TM predicts that monoclinic Ba4Sr2Te5S [Cm] (remark: doubtful) has a m_e* of 0.38 m_e.